Computed values

[r2SCAN+rVV10] Fm-3m TaN(100) on C2/m In2Si2O7(010), fit 2 (remark: this method failed a lab check: work of separation): work of separation = 2.62 J/m²
[r2SCAN+rVV10] P63mc BeO(10-10) on Pnma BaSi2O5(100): work of separation = 0.459 J/m², shortest distance across = 1.66 Å, interface dipole = 1.87 eV
[r2SCAN+rVV10] Cr (110)/V2C (110): work of separation = 3.90 J/m², work of adhesion (at most twice the metal's surface energy) = 3.90 J/m², contact angle = 75.8 degrees, spacing = 1.75 Å
[r2SCAN+rVV10] Fm-3m MgO(100) on P42/mnm MgF2(100): work of separation = 1.04 J/m², shortest distance across = 1.96 Å, interface dipole = -0.682 eV
[r2SCAN+rVV10] Fm-3m Pt(111) on Fd-3m LaRu2(111): work of separation = 3.64 J/m², shortest distance across = 2.66 Å, contact potential = 2.90 eV
[r2SCAN+rVV10] hexagonal MoS2 (0001)/rhombohedral B6As (01-12): work of separation = 0.845 J/m², shortest distance across = 1.91 Å, interface dipole = 0.595 eV
[r2SCAN+rVV10] I4/mmm SnF4(001) on F-43m SiC(110): work of separation = 1.95 J/m², shortest distance across = 1.62 Å, interface dipole = 1.73 eV
[r2SCAN+rVV10] orthorhombic SrSnO3 (010)/cubic CsPbBr3 (100): work of separation = 1.30 J/m², shortest distance across = 2.45 Å, interface dipole = -0.890 eV
[r2SCAN+rVV10] fcc Ag (111)/fcc Pt (111): work of separation = 3.07 J/m², shortest distance across = 2.65 Å, contact potential = -1.34 eV
[r2SCAN+rVV10] hexagonal VP (10-10)/cubic SrS (100) (remark: this method failed a lab check: work of separation): work of separation = 0.442 J/m²
[r2SCAN+rVV10] rock-salt LiF (100)/rhombohedral Bi2Se3 (0001): work of separation = 0.209 J/m², shortest distance across = 3.09 Å, interface dipole = 0.00727 eV
[r2SCAN+rVV10] cubic TiN (100)/olivine-type BeAl2O4 (010) (remark: this method failed a lab check: work of separation): work of separation = 1.47 J/m²
[r2SCAN+rVV10] cubic NiAl (110)/tetragonal GeO2 (100), coincidence cell 2 (remark: this method failed a lab check: work of separation): work of separation = 1.09 J/m²
[r2SCAN+rVV10] Fm-3m Ir(110) on Fm-3m Cu(111), fit 4: work of separation = 4.21 J/m², shortest distance across = 2.44 Å, contact potential = 0.153 eV
[r2SCAN+rVV10] Ta (110)/Ta2O5 (111) (remark: this method failed a lab check: a work of adhesion's change between two substrates): work of separation = 2.34 J/m², work of adhesion (at most twice the metal's surface energy) = 2.34 J/m², contact angle = 101 degrees
[r2SCAN+rVV10] cubic HoTl (110)/cubic HfN (100): work of separation = 2.10 J/m², shortest distance across = 2.55 Å, contact potential = 1.69 eV
[r2SCAN+rVV10] Cmc21 WP2(010) on Fm-3m TiC(100): work of separation = 1.64 J/m², shortest distance across = 1.77 Å, contact potential = 0.447 eV
[r2SCAN+rVV10] fcc Rh (100)/B2 HoMg (100), coincidence cell 2: work of separation = 4.80 J/m², shortest distance across = 2.75 Å, contact potential = 2.15 eV
[r2SCAN+rVV10] Ta (110)/N-terminated Ta2N (−12−11): work of separation = 4.62 J/m², work of adhesion (at most twice the metal's surface energy) = 4.62 J/m², contact angle = 52.1 degrees, spacing = 1.24 Å
[r2SCAN+rVV10] rock-salt NdS (100)/tetragonal Ni3P (110): work of separation = 2.01 J/m², shortest distance across = 2.30 Å, contact potential = -2.59 eV
[r2SCAN+rVV10] hexagonal AlN (10-10)/tetragonal MnF2 (100): work of separation = 1.70 J/m², shortest distance across = 1.76 Å, interface dipole = -0.353 eV
[r2SCAN+rVV10] cubic In2O3 (110)/cubic HfO2 (110): work of separation = 3.03 J/m², shortest distance across = 2.09 Å, interface dipole = -0.0959 eV
[r2SCAN+rVV10] β-NaN3 (11-20)/hexagonal WS2 (0001): work of separation = 0.234 J/m², shortest distance across = 3.09 Å, interface dipole = 0.0910 eV
[r2SCAN+rVV10] P-31m Li2ZrF6(10-11) on Pnna BiTaO4(110): work of separation = 0.814 J/m², shortest distance across = 1.96 Å, interface dipole = 1.53 eV
[r2SCAN+rVV10] cubic NaCl (110)/InSe (0001) (P6_3/mmc): work of separation = 0.184 J/m², shortest distance across = 3.26 Å, interface dipole = 0.154 eV
[r2SCAN+rVV10] tetragonal Cu2ZnGeS4 (110)/tetragonal HgCdTe2 (112) [zincblende (110)]: work of separation = 0.373 J/m², shortest distance across = 2.52 Å, interface dipole = 0.686 eV
[r2SCAN+rVV10] α-Cr2O3 (01-12)/pyroxene-type BiGaO3 (100), coincidence cell 3: work of separation = 1.62 J/m², shortest distance across = 1.94 Å, interface dipole = 0.887 eV
[r2SCAN+rVV10] Fm-3m YB12(110) on F-43m AlP(110) (remark: this method failed a lab check: work of separation): work of separation = 2.18 J/m²
[r2SCAN+rVV10] trigonal TiSe2 (0001)/hexagonal AlN (0001)A (remark: this method failed a lab check: work of separation): work of separation = 1.28 J/m²
[r2SCAN+rVV10] P-3m1 Ta2C(0001) on P-31m Ta2N(0001), fit 2: work of separation = 6.48 J/m², shortest distance across = 2.89 Å, contact potential = 0.141 eV
[r2SCAN+rVV10] P63/mmc TaS2(0001) on Pm-3m HoMg(100): work of separation = 3.05 J/m², shortest distance across = 2.52 Å, contact potential = 3.07 eV
[r2SCAN+rVV10] cubic BP (110)/SiC (110) (F-43m): work of separation = 5.18 J/m², shortest distance across = 1.67 Å, interface dipole = 0.604 eV